First-principles data

[DFT (r2SCAN)] TlSnSbO6 (P42nm): energy above the convex hull = 25 meV atom⁻¹, cohesive energy Ec = 4.20 eV/atom, crystal density = 7.88 g/cm3, formation energy per atom including spin-orbit coupling = -1.409 eV/atom
[DFT (r2SCAN)] Ta5VIr2 (#115): Ta 5d PDOS at EF (states/eV/Ta atom) = 0.29, V 3d PDOS at EF (states/eV/V atom) = 0.75, Ir 5d PDOS at EF (states/eV/Ir atom) = 0.21
[DFT (r2SCAN)] CsLiAm2O4 (#63): DOS at EF = 0.24 per eV per atom
[r2SCAN shifted to the HSE06 gap] PrDyS3 (#62) (remark: 4f levels left out): theoretical absorption onset energy minus bandgap = 0.85 eV, direct absorption onset at α = 10 μm⁻¹ = 3.03 eV, direct contribution to the absorption coefficient at 589 nm = 0.89 per μm, theoretical maximum power conversion efficiency of a 0.5 μm thick solar cell from direct absorption = 13.1 %
[DFT (r2SCAN)] ScRuSn (#129), tin-119 Mössbauer spectra: Sn Mössbauer isomer shift with respect to CaSnO3 or SnO2 = 1.71 mm/s, quadrupole splitting ΔEQ of Sn = 0.37 mm/s, Vzz(Sn) = -4.52 ×10²¹ V/m², tin electric field gradient (EFG) asymmetry parameter = 0.00
[hybrid DFT (HSE06)] C4H13Na5O16P2 (C2/c): theoretical E_gap = 6.94 eV
[DFT (r2SCAN)] AuBe5 (F-43m): Vzz(Au) = 0.00 ×10²¹ V/m²
[DFT (r2SCAN)] MgMnAu2 (#123): reflectance at 450 nm = 62 %, reflectance at 550 nm = 63 %, reflectance at 633 nm = 61 %, reflectance at 650 nm = 60 %
[r2SCAN+rVV10] SrLaPd (#63): spectral position of the reflectivity minimum = 400 nm, reflectance at the dip = 34 %
[r2SCAN+U] K2WCl2F4 (C2/m): nearest-neighbour bond length d(W–F) = 1.95 Å, nearest-neighbour bond length d(W–Cl) = 2.45 Å, nearest-neighbour bond length d(K–F) = 2.73 Å
[DFT (r2SCAN)] La2CoGa2 (#2): stiffness coefficient c11 = 93.7 GPa, stiffness coefficient c12 = 38.1 GPa, stiffness coefficient c13 = 34.2 GPa, stiffness coefficient c22 = 68.9 GPa, stiffness coefficient c23 = 38.4 GPa, stiffness coefficient c33 = 110 GPa
[r2SCAN+rVV10] TlAgSnBr6 (P-31c): energy above the convex hull = 55 meV atom⁻¹, cohesive energy Ec = 2.69 eV/atom, crystal density = 5.04 g/cm3, formation energy per atom including spin-orbit coupling = -0.682 eV/atom